DFT results

Task: estimate the DD-PBE0 on HSE06 geometries result for N on Al's site in wurtzite AlN (P63mc) (charge +1, spin 1/2, about Cs symmetry, nucleus: Al with 4 N at 1.85 to 1.98 Å, 2.8 Å from the atom with the most spin, mean of 2 alike).
Answer: ²⁷Al nuclear quadrupole coupling constant (NQCC) 8.62 MHz and spin density integrated over the atom's Voronoi cell 0.017 electrons

Q: What does HSE06 give for the Ge_Al-V_Al associate in alpha-aluminum(III) oxide (charge 0, spin 1, about C1 symmetry, nucleus: Al with 6 O at 1.82 to 1.99 Å, 1.94 Å from the atom with the most spin) (remark: the ground state is unsure)?
A: The ²⁷Al nuclear quadrupole coupling constant (NQCC) is 3.37 MHz, the η_Q is 0.55, the spin density integrated over the atom's Voronoi cell is -0.006 electrons, the PAW-sphere s spin population of the atom is -0.003 electrons, the local p-channel spin population (PAW-sphere projection) is -0.004 electrons and the N_d↑ − N_d↓ in the atom's PAW sphere is -0.001 electrons.

Q: What does PBEsol on HSE06 geometries give for the Al_Ga-N_i associate in wurtzite gallium mononitride (P63mc) (charge +2, spin 1/2, about C1 symmetry, nucleus: Al with 4 N at 1.84 to 1.91 Å, part of the defect, 1.91 Å from the atom with the most spin)?
A: The ²⁷Al nuclear quadrupole coupling constant (NQCC) is 18.1 MHz and the spin density integrated over the atom's Voronoi cell is 0.015 electrons.